Crystal, Method, Remark, Ea for hopping along the fast-diffusion direction [eV]
isolated Ta atom on a single WS2 layer, HSE06//r2SCAN+rVV10, "the same calculation in r2SCAN+rVV10 missed its lab check on barriers; the adatom is metastable, as it's lower once it enters or rearranges the surface", 0.657
a single W adatom on Rh(111) under 3% of biaxial tension, RPBE, not checked against measurements, 0.433